We ran r2SCAN, with a core hole on rock-salt MgS [Fm-3m] (element: S) and found that its site-averaged sulfur 2p3/2 XPS binding energy calculated with a core hole is 160.28 eV and its span of 2p3/2 XPS binding energies over all sulfur sites is 0.00 eV.